DFT results

Compound & Space group & System & Method & S (600 K, doping 1e+18 cm⁻³) [μV K⁻¹] & S (600 K, doping 1e+19 cm⁻³) [μV K⁻¹] & S (600 K, doping 1e+20 cm⁻³) [μV K⁻¹] \\
\hline
BaSnGe3O9 & P-6c2 & electrons & HSE06 + spin-orbit coupling & -461 & -266 & -101 \\